Computed values

| crystal | case | functional | remark | log₁₀[k(200 °C)/s⁻¹] | log₁₀[k(300 °C)/s⁻¹] | log₁₀[k(400 °C)/s⁻¹] |
|---|---|---|---|---|---|---|
| outward diffusion of H at the Ru(10-10) surface | the most weakly bound atom of an adsorbed layer of 10.1 H atoms/nm² (7 per cell), with the others left on the surface, from its most stable site up to 2.15 Å deep to that on the surface, no tunneling | BEEF-vdW + harmonic transition-state theory on rescaled rev-vdW-DF2 geometries and vibrations | not checked against measurements | 11.1 | 11.4 | 11.7 |